Q: What does ωB97M-V/SMD//B3LYP-D4 with no outer waters give for aqueous [Ru(NO3)3(H2O)3] (octahedral, doublet, ligand bound by 3 O; ligand, in any protonation state: nitrate)?
A: The lowest Wiberg bond order from Ru to the ligand's O is 0.43, the highest Wiberg bond order from Ru to the ligand's O is 0.46, the Ru–O_w Wiberg bond index (min) is 0.34 and the largest Ru–O(water) Wiberg bond index is 0.36.